{"compound": "SrIrNi", "space_group": "Imma", "system": "uniaxially strained by +1.6% along [100], zero transverse strain", "method": "HSE06", "density of electronic states g(E) within roughly 0.2 eV on either side of the Fermi level [states/eV per atom]": 0.484, "strain energy [meV/atom]": 3.134, "uniaxial stress (tension positive) [GPa]": 3.445}
{"compound": "D0a Cu₃Al", "lab value": "Cu3Al (phase not stated): formation enthalpy = -16.8 kcal/mol (298 K)", "method": "SevenNet-0 (machine-learned potential)", "enthalpy of formation [eV per atom]": -0.20}
{"compound": "LaAuGa₆", "space_group": "P4/mmm", "system": "(001) biaxial strain, ε = +3%", "method": "PBEsol", "density of electronic states g(E) within roughly 0.2 eV on either side of the Fermi level [states/eV per atom]": 0.282, "strain energy [meV/atom]": 13.76, "mean biaxial stress (tension positive) [GPa]": 3.637}
{"compound": "Mo₄WAl", "space_group": "C2/m", "system": "(001) biaxial strain, ε = -2%", "method": "r²SCAN", "volume per atom [Å^3/atom]": 15.1}
{"compound": "CaLi₄P₂", "space_group": "R3̄m", "method": "LMBJ", "orientationally averaged effective hole mass (harmonic average) [m_0]": 0.516}
{"compound": "VIrRhCo", "space_group": "Pmmm", "system": "under 8 GPa pressure", "method": "r²SCAN", "distance from cobalt to the furthest atom in its first coordination sphere [angstrom]": 2.628, "relative volume variation [%]": -2.510}
{"compound": "ordered GaP₀.₇₅As₀.₂₅", "space_group": "I4̄2m", "system": "keeping the Ga₄P₃Sb lattice", "method": "LDA", "calculated minimum direct band gap [eV]": 0.975}
{"compound": "Na2SnCl4", "space_group": "Cmmm", "method": "SCAN+rVV10", "orientationally averaged effective hole mass (harmonic average) [m_0]": 1.567}
{"compound": "Mg₅OSe₄", "space_group": "Immm", "method": "TASK", "orientationally averaged effective hole mass (harmonic average) [m_0]": 0.531}
{"compound": "MgAu2SiS4", "space_group": "I-42m", "method": "LDA", "lowest optical phonon frequency at Γ (imaginary shown as negative) [cm-1]": -44.68}
{"compound": "ZrMn₆Ge₆", "space_group": "P6/mmm", "system": "magnetic configuration: parallel", "method": "WC", "remark": "doubtful", "electron spin polarization in an energy window around EF [%]": 9.56}
{"compound": "GeFBr", "space_group": "C2/m", "method": "TASK", "remark": "doubtful", "effective mass of electrons [m_0]": 0.62}
{"compound": "CdZn₅S₆", "space_group": "R3", "system": "uniaxial strain ε = +3% along [112̄0]", "method": "PBEsol", "volume per atom [Å^3/atom]": 20.3}
{"compound": "Ca2Cu3PdGe2P2", "space_group": "C2", "system": "+0.8% biaxial strain in the (001) plane", "method": "SevenNet-0 (machine-learned potential)", "strain energy [meV/atom]": 0.493, "mean biaxial stress (tension positive) [GPa]": 0.586}
{"compound": "Pb₂CdSn₂S₅", "space_group": "R3m", "method": "PBEsol", "remark": "doubtful: the gap is so narrow that the bands may be crossed or inverted", "calculated minimum direct band gap [eV]": 0.090}
{"compound": "Mg₄SnO₅", "space_group": "I4", "method": "MACE-MPA-0 (machine-learned potential)", "enthalpy of formation [eV per atom]": -2.36}